Simulation summary

We ran HISS on Ti2MoAu(110) [Fm-3m] (11.1 Å slab) and found that its calculated band gap is 0.00 eV.
We ran DFT (PBEsol) on Se_O in LiNbO2 [P63/mmc] (6.25% Se-doped) and found that its calculated largest energy gap near the Fermi level is 1.505 eV and its calculated electronic gap between occupied and empty levels is 1.505 eV.